Computed values

## ZrC (zirconium carbide) (Fm$\bar{3}$m), vacancy-mediated tin diffusion, substituting for Zr, as a complex with a vacant Zr site
RPBE on r2SCAN geometries results
remark: the same calculation in r2SCAN missed its lab check; a lower path may be missing
activation energy of diffusion at a fixed vacancy concentration: 3.04 eV

## WC (tungsten carbide) (P$\bar{6}$m2), vacancy-mediated rhodium diffusion, substituting for C, as a complex with a vacant C site
RPBE on r2SCAN geometries results
remark: the same calculation in r2SCAN missed its lab check; an upper bound
activation energy of diffusion at a fixed vacancy concentration: 2.46 eV

## NbSi$_{2}$ (niobium disilicide) (P6$_{2}$22), vacancy-mediated silver diffusion, substituting for Nb, as a complex with a vacant Nb site
PBEsol on r2SCAN geometries results
remark: the same calculation in r2SCAN missed its lab check; an upper bound
activation energy of diffusion at a fixed vacancy concentration: 4.68 eV

## IrSi (Pnma), Ti migration by the vacancy mechanism, on Ir's site, paired with a vacancy of Ir, axes b < a < c
r2SCAN results
remark: this method missed its lab check; an upper bound
activation energy of diffusion at a fixed vacancy concentration: 3.03 eV

## Mo$_{2}$C (dimolybdenum carbide) (Pbcn), vacancy-mediated silicon diffusion, replacing molybdenum, paired with a molybdenum vacancy, with a < c < b
PBEsol on r2SCAN geometries results
remark: the same calculation in r2SCAN missed its lab check
activation energy of diffusion at a fixed vacancy concentration: 2.34 eV

## Ni$_{3}$Si (trinickel silicide) (Pm$\bar{3}$m), vacancy-mediated molybdenum diffusion, substituting for Ni, as a complex with a vacant Ni site
RPBE on r2SCAN geometries results
remark: the same calculation in r2SCAN missed its lab check; an upper bound
activation energy of diffusion at a fixed vacancy concentration: 0.68 eV

## NiSi$_{2}$ (nickel disilicide) (Fm$\bar{3}$m), vacancy-mediated palladium diffusion, substituting for Si, as a complex with a vacant Si site
PBEsol on r2SCAN geometries results
remark: the same calculation in r2SCAN missed its lab check; a lower, disordered structure isn't counted; may not be converged with the cell's size
activation energy of diffusion at a fixed vacancy concentration: 1.99 eV

## MoC (molybdenum monocarbide) (P$\bar{6}$m2), vacancy-mediated iridium diffusion, substituting for Mo, as a complex with a vacant Mo site
PBEsol on r2SCAN geometries results
remark: the same calculation in r2SCAN missed its lab check
activation energy of diffusion at a fixed vacancy concentration: 3.15 eV